DFT results

| formula | symmetry | case | theory | volumetric strain [%] |
|---|---|---|---|---|
| PbCdTe2 | I4/mcm | at 3 GPa | r2SCAN meta-GGA | -6.098 |